DFT results

Within r2SCAN meta-GGA, the La-Ru-Au compound La6RuAu5 in Immm, #71 is found to have a N(EF) of 0.80 per eV per atom.
the lanthanum iridium gold telluride La6Ir2AuTe3 in C2/m, #12 was studied in r²SCAN+rVV10, where its ρλ along the worst axis equals 33.6 ×10⁻¹⁶ Ω m².